Computed values

Compound & Case & Theory & Remark & +1/0 trap level above the Si$_{0.5}$Ge$_{0.5}$ valence band edge [eV] \\
\hline
vacancy on the Si site near the interface of SiO$_{2}$ and relaxed Si$_{0.5}$Ge$_{0.5}$ (001) & 1.8 Å into the Si0.5Ge0.5 from interface 2, at a site bonded to 1 Ge + 1 O + 2 Si & TASK & one site in one model; one charge is only metastable; the defect moves or rebonds away from this site; includes a wider rearrangement of the stack; not converged with the cell's size; the same calculation in HSE06 missed its lab check & -0.23 \\